According to HSE06 ΔSCF on r2SCAN geometries, Ga on Si's site next to O on C's site in 4H-SiC (P63mc) (4H polytype, charge +1, on the Si site with 4 C at 1.89 to 1.90 Å and the C site with 4 Si at 1.88 to 1.90 Å, atom: O with 3 Si at 1.91 Å and 1 Ga at 2.30 Å, part of the defect) (remark: such values missed their lab check) has an O 1s core-level binding energy shift relative to substitutional O on the C site in charge state +2 of -0.54 eV. At the r2SCAN molecular dynamics level, the recoil ejection of ZnCl from the surface of rearranged form of amorphous InGaZnO4 with OH, then modified (added HCl: 5.2 per nm²) (kick along the outward normal to the group ZnCl as a whole, which has 1 Zn-O and 2 Zn-Cl bonds to the surface and whose Zn lies 1.47 Å below the highest atom, 1.16 nm² cell at 0 K, one trajectory after a recoil of 4.243 eV) (remark: a learned potential made the glass) shows an off-normal angle of the ZnCl<sub>2</sub> trajectory as it gets clear of the surface of 45 °, an in-plane translational energy of ZnCl<sub>2</sub> on leaving the surface of 0.31 eV, an E<sub>kin</sub> (rot. + vib.) of the outgoing ZnCl<sub>2</sub> as it escapes the surface of 0.40 eV, a lattice kinetic energy as the departing ZnCl<sub>2</sub> clears the slab of 0.67 eV and a maximum slab-atom displacement d<sub>max</sub> as the ZnCl<sub>2</sub> clears the surface of 0.63 Å. At the LDA on r2SCAN+rVV10 geometries level, a wurtzite Zn<sub>0.67</sub>Mg<sub>0.33</sub>O(0001) film sandwiched between Ta-terminated TaC(111) electrodes under short-circuit conditions (film thickness 8 cation layers, ordered zigzag chains of the minor cation, B1-TaC constrained to the film's in-plane lattice, one domain) (remark: not checked against measurements; an interface reacted; a band edge is near the Fermi level in r2SCAN+rVV10, so carriers may spill into the film) shows an E<sub>z</sub> in the film (+z along the out-of-plane polarization) of -1.2 MV/cm. At the PBE0-D3(BJ)//ωB97X-D3(BJ) level, the gas-phase proton-transfer reaction WO<sub>2</sub>ClI + HI → WO<sub>2</sub>I<sub>2</sub> + HCl (remark: the same calculation in ωB97M-V missed its lab check on transition metals' reaction enthalpies) shows a molar reaction enthalpy Δ<sub>r</sub>H at T = 298 K of 1.4 kJ/mol. According to r2SCAN ΔSCF on r2SCAN+rVV10 geometries, a C atom (in C7H5CoO2; bonded to O and Co) of reacted CoCp(CO)2 (turned into C7H7CoNO2 (with NH2 from the slab, on Hf)) on aminated m-HfO<sub>2</sub>(001) with 3.8 bridging NH<sub>2</sub>/nm² and 3.8 bridging OH/nm² (adsorbed at a surface density of 0.95 × 10¹⁴ per cm²) (remark: not checked against measurements; the surface is metastable, as it has a lower form; other products may be lower) has an initial-state part of the C 1s shift (relative to C bonded to O and Co in gaseous CoCp(CO)2) of -0.69 eV. According to r2SCAN+rVV10, a single Ti adatom on Mo(110) under 1.5% of biaxial compression (remark: this method missed its lab check on metal adatoms) has an energy of adsorption from the free atom (negative for stable adsorption) of -4.838 eV. At the r2SCAN-D4//ωB97X-D3(BJ) level, the gas-phase ligand exchange NiCl2 + SiH2Cl2 → NiHCl + SiHCl3 (remark: not checked against measurements) shows a H(TS) − H(separated reactants) at 298 K for triplet step 2 of 2 of 30.4 kJ/mol. According to HISS, a Ga vacancy near the interface of SiO2 on the polar faces of Al0.25Ga0.75N (5.8 Å into the Al0.25Ga0.75N from interface 1, the metal face, (0001), of Al0.25Ga0.75N against SiO2, at a site bonded to 4 N) (remark: one site in one model; the defect moves or rebonds away from this site; includes a wider rearrangement of the stack; not converged with the cell's size; an unsure charge correction; a broken-symmetry spin state; the same calculation in HSE06 missed its lab check) has an effective correlation energy U_eff at charge state +2 of -1.25 eV. According to r2SCAN + T-matrix and Boltzmann transport, substitutional As on the N site (As<sub>N</sub>) in wurtzite indium nitride (defect charge q = 0, n<sub>def</sub> = 1 × 10^20 cm^-3, orientation-averaged) (remark: this method missed its lab check) has a phonon thermal conductivity at 300 K with the defect's mass mismatch but unchanged force constants of 95.2 W/(m·K) and a phonon thermal conductivity at 300 K with defect-induced force-constant changes but no mass difference of 64.3 W/(m·K). At the PBEsol ΔSCF on r2SCAN+rVV10 geometries level, an O atom (in C6H17N2OZr; bonded to H and Zr, and to La of the surface; accepting an H bond from O) of the adsorbed product of the step O-Zr(NEtMe)3* + H2O → O-Zr(NEtMe)2(OH)* + HNEtMe (earlier: Zr(NEtMe)4 binds at O-H and loses NEtMe as HNEtMe) on hexagonal La<sub>2</sub>O<sub>3</sub>(0001) hydroxylated to 10.0 OH groups/nm² (adsorbed at a surface density of 0.83 × 10¹⁴ per cm²) (remark: its lab check passed, but had no case like this; one of several forms of this termination; the surface is metastable, as it has a lower form; the product may have lower forms; a little less sure, as it converged slowly) shows an E<sub>B</sub>(O 1s) (adsorbate-free surface E<sub>vac</sub> = 0, calibrated to one experimental line) of 535.05 eV. At the r2SCAN level, an H atom (of a hydroxyl; nearest O at 0.970 and 2.08 Å; its O has In at 2.17 Å (which has 6 O), In at 2.18 Å (6 O), Zn at 2.19 Å (4 O)) at an O vacancy holding two H (charge +2; as one H on metal and a hydroxyl; the missing O was bonded to 1 In and 3 Zn; nearest metals Zn at 1.7 Å, In at 1.9 Å, Zn at 2.2 Å, Zn at 2.7 Å and In at 3.3 Å) in amorphous ternary oxide containing indium and zinc in a mole ratio of 1 to 2 (remark: such values missed their lab check, which had only other elements; a learned potential made the glass) shows a C_Q(²H) of 0.286 MHz and an asymmetry parameter η of the electric field gradient tensor of 0.04. At the r2SCAN+rVV10 with HSE06 band edges level, Cl on S's site in 3R-MoS2 (R3m) (on the 3a site with 3 Mo neighbours at a mean 2.40 Å) (remark: unreliable, as a larger cell changes the relaxation energy greatly; this method missed its lab check on levels) shows a reorganization energy for hole capture by the q = 0 defect of 0.10 eV. According to r2SCAN on HSE06 geometries, substitutional Sn on the Ge site adjacent to H in an interstitial position (Sn<sub>Ge</sub>–H<sub>i</sub>) in zinc-blende SiGe (an ordered alloy, charge 0, spin 1/2, about C3v symmetry, nucleus: H with 1 Si at 1.56 Å, part of the defect, 4.41 Å from the atom with the most spin) (remark: this charge is never the stable one; sensitive to the k-mesh; rough, as it's sensitive to the k-mesh) has an A<sub>iso</sub>(¹H) of 97.0 MHz and a ¹H anisotropic hyperfine constant b (A∥ = a + 2b) of 0.06 MHz. At the harmonic transition-state theory on RPBE//rev-vdW-DF2 level, the reaction SiH3N(CH3)2* → N(CH3)2* + SiH3* on Si-terminated IrSi(011) (axes b < a < c) precovered with 19.1 Ir per nm² (1.57 nm² cell) (remark: it may split as it lands; only an estimate, as no saddle converged; may be too fast, as any rise to the separated fragments isn't counted; a reactant or product has no intact minimum; further bonds break past the saddle) shows a decadic logarithm of the forward rate coefficient in s⁻¹ at 200 °C of 9.9, a decadic logarithm of the forward rate coefficient in s⁻¹ at 300 °C of 10.3 and a decadic logarithm of the forward rate coefficient in s⁻¹ at 400 °C of 10.6. According to HSE06+rVV10 on r2SCAN+rVV10 geometries, one cesium atom on an unsupported 1H-WSe<sub>2</sub> monolayer with two neighbouring columns of selenium removed (remark: not checked against measurements) has a penetration barrier through the sheet from the landing site of 2.88 eV. According to ωB97M-V/C-PCM//B3LYP-D4, the aqueous cleavage of the Sn-O bond of Sn(CH3)(OH)2-OSn(OH)2CH3 (a cluster model of a tin-oxo resist) by acetic acid (3 additional explicit water molecules, 1 M etchant, pathway in which the metal first binds the incoming group) (remark: this method missed its lab check; the change with temperature is unreliable; rough, as its top isn't a saddle; the metal has fewer neighbors than in many solids, so may react far more easily than its film; the metal may hold too few waters; ωB97M-V's barriers on metals are below measured ones; forms with a further bridge, which can be much lower, were left out) has a lg(k/s⁻¹) per bond from Eyring theory at 80 °C and c(etchant) = 1 mol/L of 7.0. At the level of a mean-field microkinetic model on rev-vdW-DF2 (worse than guessing on published processes), thermal atomic layer deposition of Ir on Ir(100) from IrF<sub>6</sub> and B<sub>2</sub>H<sub>6</sub>, with IrF<sub>6</sub> dosed first (doses: 10 Pa for 2 s then 100 Pa for 10 s, with 5 s purges) (remark: this model missed its lab check; saturation is unsure, as dense layers rebuild the surface; by-products leave only because the model's crowding weakens their binding; self-limited growth) shows a net growth per cycle (GPC) of Ir at 300 °C of 0.68 atoms/nm² and a net growth per cycle (GPC) of Ir at 400 °C of 4.1 atoms/nm². According to r2SCAN, an O atom (neighbours Ga at 1.82 Å (which has 4 O), In at 2.25 Å (6 O), In at 2.31 Å (6 O), In at 2.39 Å (6 O); 2.19 Å from the defect) at an O vacancy (charge +2; the missing O was bonded to 2 In and 1 Ga; nearest metals In at 2.0 Å, In at 2.3 Å, Ga at 2.5 Å, In at 3.1 Å and In at 3.4 Å) in amorphous In-Ga-Zn oxide (In:Ga:Zn = 2:1:1) (remark: such values missed their lab check; a learned potential made the glass; includes a lasting rearrangement of the glass) has a ¹⁷O QCC (C_Q) of -3.44 MHz and an asymmetry parameter η of the electric field gradient tensor of 0.73. At the PBE0-D3(BJ)//ωB97X-D3(BJ) level, the gas-phase proton-transfer reaction NbF<sub>5</sub> + CH<sub>3</sub>SH → Nb(CH<sub>3</sub>S)F<sub>4</sub> + HF (remark: the same calculation in ωB97M-V missed its lab check on transition metals' reaction enthalpies) shows a molar reaction enthalpy Δ<sub>r</sub>H at T = 298 K of 47.2 kJ/mol. At the r2SCAN on r2SCAN+rVV10 geometries level, a Si atom (in a molecule with no bond to the surface; bonded to 3 H and N) of intact adsorbed SiH3(NiPr2) on clean Rh(111) (adsorbed at a surface density of 1.01 × 10¹⁴ per cm²) (remark: at best metastable, as a reacted form is lower; the hole is probably overscreened in this small cell; a charge-transfer final state, so the main line may lie higher) shows a QTAIM charge of Si in the presence of the core hole, including the hole's charge of 2.04 e and a Bader electrons gained by the adsorbate upon core-hole creation (overestimates the charge transfer) of 0.47. According to r2SCAN, Re on Ta's site in amorphous Ru37Ta37N26 (mean over sites) (remark: not checked against measurements; a learned potential made the glass; only 1 site gave a value; sites were chosen for an easy hop of the host's atom) has a defect-pair binding energy with a neighbouring V_Ta (positive: attractive, negative: repulsive) of -0.07 eV and a relative activation energy for vacancy hopping vs Ta (barrier difference less binding) of 0.09 eV. At the HSE06 level, an O atom (bonded to 1 Si at 1.60 Å and 1 Hf at 2.05 Å with an angle of 99°; 4.5 Å from the defect's centre; 0.9 Å into the amorphous SiO2 from the interface) at an O vacancy (charge -2; 0.4 Å into the orthorhombic Hf0.5Zr0.5O2 from the interface) in a stack of o-phase Hf<sub>0.5</sub>Zr<sub>0.5</sub>O<sub>2</sub>(100) on an amorphous SiO<sub>2</sub> layer (remark: one small model of the interface; the alloy is an ordered stand-in) shows an IAO atomic charge of oxygen in the electronic ground state of -0.88 e. According to HSE06 ΔSCF, an O atom (bonded to 1 H at 0.97 Å, 2 Hf at 2.16 to 2.27 Å and 1 Zn at 2.19 Å; bonded to the added H; 1.0 Å into the amorphous HfO2 from the interface) at an O vacancy with added 2 H (charge +4; 0.7 Å into the amorphous HfO2 from the interface) in a stack of a-HfO<sub>2</sub>/a-In<sub>3</sub>GaZn<sub>2</sub>O<sub>8</sub> stack (remark: atoms' shifts narrowly missed their lab check; one small model of the interface; includes a wider rearrangement of the stack; the passivant doesn't stay bonded at the defect) has an O 1s CLS vs. mean BE inside defect-free a-HfO<sub>2</sub> of 2.19 eV. At the ωB97M-V//r2SCAN+rVV10 level, the reaction Al* + F* + HBr(g) → AlBr* + HF(g) at a top Al atom (originally bonded to 6 F) on sixfold-coordinated site on the α-AlF<sub>3</sub> (01-12) surface (1.92 nm^2 surface supercell) (remark: not checked against measurements) shows a reaction energy of the ligand's uptake of 0.33 eV. At the HSE06 level, La-doped tetragonal HfO<sub>2</sub> (P42/nmc, 12.5% cation substitution, 3.12% of O sites vacant for charge compensation) with dopants sequentially filling adjacent cation planes perpendicular to the b axis of the polar phase (Hf<sub>28</sub>La<sub>4</sub>O<sub>62</sub> periodic cell, no epitaxial constraint, relaxed lattice) (remark: the same calculation in r2SCAN+rVV10 missed its lab check; the tetragonal cell is distorted, and is tetragonal only on average) shows a mean static dielectric constant at fixed strain of 29.8, a smallest principal component of the clamped static dielectric tensor of 27.1, an intermediate principal component of the static permittivity tensor (clamped) of 30.3 and a highest principal component of the static clamped-strain permittivity of 32.1. According to harmonic transition-state theory on RPBE//rev-vdW-DF2, the reaction Ti(CH3)Cp2* → TiCp2* + CH3* on Si/Ti-terminated Ti5Si3(0001) (remark: the program warned about an electronic state) has a log10 of the backward rate constant in site⁻¹ s⁻¹ at 300 °C and unit coverages of 1.2. At the HSE06 level, substitutional C on the B site adjacent to substitutional Mg on the B site (C<sub>B</sub>–Mg<sub>B</sub>) in zinc-blende boron nitride (charge +1, spin 1/2, about Cs symmetry, nucleus: B with 4 N at 1.52 to 1.57 Å, 1.52 Å from the atom with the most spin) shows a nuclear quadrupole coupling constant of ¹¹B of 0.40 MHz, a η<sub>Q</sub> of 0.31, a spin density integrated over the atom's Voronoi cell of -0.006 electrons, a s-orbital spin population in the atom's PAW sphere of -0.004 electrons and a local p-channel spin population (PAW-sphere projection) of -0.008 electrons. At the r2SCAN level, an O atom (bonded to 2 In and 1 Zn; 2.79 Å from the defect) at an O vacancy holding two H (charge 0; as two H on metals; the missing O was bonded to 3 In; nearest metals In at 1.9 Å, In at 2.3 Å, In at 2.4 Å, Zn at 3.2 Å and Zn at 3.3 Å) in amorphous ternary oxide containing indium and zinc in a mole ratio of 1 to 1 (remark: such values missed their lab check; a learned potential made the glass; includes a lasting rearrangement of the glass) shows a ¹⁷O QCC (C_Q) of 5.26 MHz and an asymmetry parameter η of the electric field gradient tensor of 0.27. At the DD-r2SCAN level, substitutional S on the O site adjacent to H in an interstitial position (S<sub>O</sub>–H<sub>i</sub>) in β-gallium oxide (3-coordinate O site, mean O–Ga bond length 1.91 Å, spin-only moments 0 μB (charge +3) and 1 μB (charge +2)) (remark: a lower electronic state was found; one charge is never the lowest (negative U); the pair isn't bound at some charges; from an extrapolated curve; such values missed their lab check) shows a Franck–Condon relaxation energy in charge state +2 after a vertical transition from charge state +3 of 2.81 eV. At the r2SCAN level, an In atom (neighbours O at 2.06, 2.14, 2.26, 2.27, 2.32 and 2.40 Å; nearest metal In at 3.19 Å; 5.8 Å from the defect) at an O vacancy holding one H (charge 0; as H on metal; the missing O was bonded to 4 In; nearest metals In at 2.4 Å, In at 2.5 Å, In at 2.5 Å, In at 2.5 Å and In at 2.6 Å) in amorphous In2O3 (remark: a learned potential made the glass; it may ionize in a larger cell; this form is never the stable one in HSE06) shows a s-orbital spin population in the atom's PAW sphere of 0.003 electrons, a l = 1 projected spin population in the atom's PAW augmentation sphere of 0.002 electrons and a n<sub>d</sub>↑ − n<sub>d</sub>↓ in the atom's PAW sphere of 0.000 electrons. At the RPBE on r2SCAN geometries level, substitutional Ge on the N site (Ge<sub>N</sub>) in ditantalum nitride (#162) (most favorable crystallographically distinct site, rich conditions limited only by the pure elements or spontaneous vacancies, no other intermetallics or compounds included) (remark: not checked against measurements) shows a Ge impurity formation energy in the Ta-rich limit, referenced to bulk Ge of 3.12 eV and a Ge impurity formation energy in the N-rich limit, referenced to bulk Ge of 5.47 eV. At the HISS level, interstitial O near the interface of amorphous HfO2 on amorphous In2O3 (6.8 Å into the amorphous In2O3 from interface 1, bonded to 1 In + 2 O at charge +2, bonded to 4 In at charge -2) (remark: one site in one model; a metastable level in HSE06; includes a wider rearrangement of the stack; the defect moves or rebonds away from this site; not converged with the cell's size; its depth differs with its charge; the same calculation in HSE06 missed its lab check) shows a thermodynamic charge-state transition energy (-1/-2) measured from the valence band top of amorphous In<sub>2</sub>O<sub>3</sub> of 1.82 eV.